Crystal	Case	Theory	Remark	¹⁷O quadrupole coupling constant (C_Q) [MHz]
amorphous InGaZnO$_4$ (a-InGaZnO$_4$)	O atom (bonded to 1 In, 2 Ga and 1 Zn; 3.64 Å from the defect) at interstitial H (charge -1; as a hydroxyl; nearest metals Ga at 2.5 Å, In at 2.7 Å, In at 2.9 Å, In at 2.9 Å and Zn at 3.0 Å)	HSE06 on r2SCAN geometries	such values missed their lab check; a learned potential made the glass; it may ionize in a larger cell; metals trap two of the electrons, and in HSE06 such forms are almost never as stable as charge +1; includes a lasting rearrangement of the glass	3.56
amorphous InZnO_x (In/Zn = 1/1)	O atom (bonded to 3 In and 1 Zn; 2.72 Å from the defect) at an O vacancy holding one H (charge +1; as H on metal; the missing O was bonded to 1 In and 3 Zn; nearest metals Zn at 1.7 Å, In at 2.2 Å, Zn at 2.4 Å, Zn at 2.5 Å and In at 3.3 Å)	HSE06 on r2SCAN geometries	such values missed their lab check; a learned potential made the glass	-2.11
a-InGaZnO (In:Ga:Zn = 3:1:2)	O atom (bonded to 3 In and 1 Ga at 2.02 to 2.22 Å), defect-free, quenched sample 3	r2SCAN with semicore states	such values missed their lab check; a learned potential made the glass	-1.63
amorphous In-Ga-Zn oxide (In:Ga:Zn = 2:1:3)	O atom (bonded to 2 In and 1 Ga; 2.50 Å from the defect) at an O vacancy (charge 0; the missing O was bonded to 1 In, 1 Ga and 2 Zn; nearest metals Ga at 1.7 Å, In at 1.9 Å, Zn at 2.0 Å, Zn at 2.6 Å and Ga at 2.8 Å)	HSE06 on r2SCAN geometries	such values missed their lab check; a learned potential made the glass; it may ionize in a larger cell	-6.08